DFT-PBEsol predicts that a random distribution of Ag on the Al sublattice of Al [Fm-3m] (concentration of 2.9 per 100 host sites) has a closest Ag···Ag contact of 2.91 angstrom, a minimum Ag–Al nearest-neighbor distance of 2.80 angstrom and a closest Al···Al contact of 2.82 angstrom.
DFT-PBEsol predicts that a random distribution of Ag on the Al sublattice of NiAl [Pm-3m] (defect-to-lattice-site ratio 2.8:100, corresponding to 6% of the aluminum positions) has a closest Ag···Ag contact of 2.83 angstrom, a minimum Ag–Al nearest-neighbor distance of 2.74 angstrom, a minimum Ag–Ni nearest-neighbor distance of 2.53 angstrom, a closest Al···Al contact of 2.80 angstrom, a minimum Al–Ni nearest-neighbor distance of 2.37 angstrom and a closest Ni···Ni contact of 2.68 angstrom.